First-principles data

Compound, Symmetry, Method, Remark, Excess enthalpy over a mechanical mixture of I4122 CdAs2 and I4122 CdP2 [meV atom⁻¹]
ordered CdAs0.25P1.75, "P2, #3", HSE06 hybrid DFT, doubtful: it includes the strain energy of another functional's geometry, 7.053
ordered CdAs0.75P1.25, "P2, #3", r2SCANh, doubtful: it includes the strain energy of another functional's geometry, 17.80